{"formula": "bare InP(110)", "case": "surface P atom (bonded to 3 In, and to F of the adsorbate; 0.4 Å below the adsorbate-free surface's top heavy atom) beside reacted XeF2 (split into Xe (with no bond to the surface), F (on P) and F (on In)), coverage 0.68 per nm²", "xc": "r²SCAN on r²SCAN+rVV10 geometries", "remark": "other products may be lower", "ground-state partial charge on P from Bader analysis [e]": 0.19, "QTAIM charge of P in the presence of the core hole, including the hole's charge [e]": 0.13}
{"formula": "AlN", "sg": "No. 186", "case": "substitutional P solute on the N site at the (0001) deformation fault (I2), charge 0", "xc": "DFT (r2SCAN)", "Bader charge on P at the site closest to the fault plane [e]": -2.35, "nearest-neighbour distance of P at the site closest to the fault plane [Å]": 2.184, "Bader charge of P far from the fault [e]": -2.37, "P nearest-neighbour distance far from the fault plane [Å]": 2.182, "ΔV_rel at a site remote from the fault plane [Å3]": 15.4}
{"formula": "zinc-blende GaP", "sg": "No. 216", "case": "N-on-P substitution (NP), charge 0, atom: P with 4 Ga at 2.36 Å, 5.4 Å from the defect", "xc": "DFT (r2SCAN)", "ground-state q_Bader(P) [e]": -0.80, "change in P Bader charge relative to the perfect crystal [e]": 0.00}
{"formula": "Ru", "sg": "P63/mmc", "case": "interstitial P, most stable site, P next to 6 Ru", "xc": "DFT (r2SCAN)", "q_Bader(P) [e]": 0.21, "QTAIM atomic basin volume of P [Å3]": 9.1}
{"formula": "4H-SiC", "sg": "P63mc", "case": "F on C's site next to P on C's site, 4H polytype, charge +2, on the C site with 4 Si at 1.89 Å, atom: P with 4 Si at 2.16 to 2.22 Å, part of the defect", "xc": "DFT (r2SCAN)", "ground-state q_Bader(P) [e]": -1.95}
{"formula": "wurtzite GaN", "case": "defect pair of a P-on-N substitution and a Ge-on-Ga substitution (PN–GeGa), charge +1, atom: P with 1 Ge at 2.18 Å and 3 Ga at 2.22 to 2.23 Å, part of the defect", "xc": "DFT (r2SCAN)", "ground-state q_Bader(P) [e]": -0.96}
{"formula": "bare Mo(110)", "case": "P atom (bonded to 3 H, and to Mo of the surface) of intact adsorbed PH3, coverage 0.89 per nm²", "xc": "r²SCAN on r²SCAN+rVV10 geometries", "remark": "at best metastable, as a reacted form is lower", "ground-state partial charge on P from Bader analysis [e]": 1.06, "QTAIM charge of P in the presence of the core hole, including the hole's charge [e]": 0.02, "change in adsorbate Bader electron population from the ground state to the core-hole state (overestimates electron transfer)": 0.78}